Calculated properties

With LAK on r2SCAN geometries, we obtain for an O atom (bonded to 2 In and 2 Zn; to 3 In and 1 Zn without the defect; 1.95 Å from the defect) at an O vacancy (charge +2; the missing O was bonded to 2 In and 1 Zn; nearest metals Zn at 2.0 Å, In at 2.4 Å, In at 2.6 Å, In at 3.1 Å and Zn at 3.1 Å) in amorphous oxide with a metal composition of In:Ga:Zn = 4:2:3 (remark: such values missed their lab check; a learned potential made the glass) a ¹⁷O quadrupole coupling C_Q (eQV_zz/h) of 2.02 MHz.
Calculations on an O atom (bonded to 2 Ga and 1 Zn; 3.82 Å from the defect) at interstitial H (charge +1; as a hydroxyl; nearest metals Ga at 2.4 Å, In at 2.6 Å, In at 2.7 Å, In at 2.9 Å and In at 3.0 Å) in amorphous oxide with a metal composition of In:Ga:Zn = 1:2:1 with r2SCAN meta-GGA (remark: such values missed their lab check; a learned potential made the glass) yield a ¹⁷O quadrupole coupling C_Q (eQV_zz/h) of 5.22 MHz and a η (EFG) of 0.62.
With LAK on r2SCAN geometries, we obtain for an O atom (bonded to 2 In and 1 Ga; 2.93 Å from the defect) at an O vacancy holding one H (charge -1; as H on metal; the missing O was bonded to 3 In and 1 Zn; nearest metals Zn at 1.6 Å, In at 2.0 Å, In at 2.3 Å, In at 2.5 Å and Ga at 3.6 Å) in amorphous InGaZnO<sub>4</sub> (a-InGaZnO<sub>4</sub>) (remark: such values missed their lab check; a learned potential made the glass; metals trap two of the electrons, and in HSE06 such forms are almost never as stable as charge +1) a ¹⁷O quadrupole coupling C_Q (eQV_zz/h) of 4.04 MHz.
With r2SCAN meta-GGA, we obtain for an O atom (bonded to 1 In and 2 Ga; 3.20 Å from the defect) at an O vacancy holding one H (charge +1; as H on metal; the missing O was bonded to 2 In and 1 Ga; nearest metals Ga at 1.7 Å, In at 2.1 Å, In at 3.3 Å, In at 3.5 Å and Ga at 3.6 Å) in amorphous oxide with a metal composition of In:Ga:Zn = 2:3:1 (remark: such values missed their lab check; a learned potential made the glass) a ¹⁷O quadrupole coupling C_Q (eQV_zz/h) of 6.34 MHz and a η (EFG) of 0.46.
Calculations on an O atom (bonded to 1 In and 3 Zn; 3.27 Å from the defect) at an O vacancy holding one H (charge -1; as H on metal; the missing O was bonded to 2 Ga and 2 Zn; nearest metals Ga at 1.3 Å, Zn at 1.8 Å, Zn at 2.0 Å, Zn at 3.1 Å and Ga at 3.6 Å) in amorphous In-Ga-Zn oxide (In:Ga:Zn = 1:3:6) with r2SCAN meta-GGA (remark: such values missed their lab check; a learned potential made the glass; metals trap two of the electrons, and in HSE06 such forms are almost never as stable as charge +1; includes a lasting rearrangement of the glass) yield a ¹⁷O quadrupole coupling C_Q (eQV_zz/h) of -2.00 MHz and a η (EFG) of 0.80.
With LAK on r2SCAN geometries, we obtain for an O atom (neighbours In at 2.10 Å (which has 6 O), In at 2.11 Å (5 O), Zn at 2.14 Å (4 O), In at 2.18 Å (4 O); 2.7 Å from the defect) at an O vacancy (charge 0; the missing O was bonded to 3 In and 1 Zn; nearest metals Zn at 1.9 Å, In at 2.0 Å, In at 2.1 Å, In at 2.3 Å and In at 3.7 Å) in amorphous oxide with a metal composition of In:Ga:Zn = 4:1:1 (remark: such values missed their lab check; a learned potential made the glass; it may ionize in a larger cell) a ¹⁷O quadrupole coupling C_Q (eQV_zz/h) of 3.84 MHz and a η (EFG) of 0.81.
Calculations on an O atom (bonded to 1 In and 3 Zn; 3.18 Å from the defect) at an O vacancy (charge +2; the missing O was bonded to 2 In and 2 Zn; nearest metals Zn at 2.0 Å, In at 2.4 Å, In at 2.4 Å, Zn at 3.0 Å and Ga at 3.4 Å) in amorphous oxide with a metal composition of In:Ga:Zn = 1:1:2 with HSE06 on r2SCAN geometries (remark: such values missed their lab check; a learned potential made the glass; includes a lasting rearrangement of the glass) yield a ¹⁷O quadrupole coupling C_Q (eQV_zz/h) of 2.45 MHz.
With r2SCAN meta-GGA, we obtain for an O atom (bonded to 4 Zn; 3.52 Å from the defect) at an O vacancy (charge +2; the missing O was bonded to 4 Zn; nearest metals Zn at 2.0 Å, Zn at 2.4 Å, Zn at 2.4 Å, Zn at 2.5 Å and Zn at 3.2 Å) in a-In-Zn-O (cation ratio In:Zn = 1:5) (remark: such values missed their lab check; a learned potential made the glass; includes a lasting rearrangement of the glass) a ¹⁷O quadrupole coupling C_Q (eQV_zz/h) of -2.45 MHz and a η (EFG) of 0.25.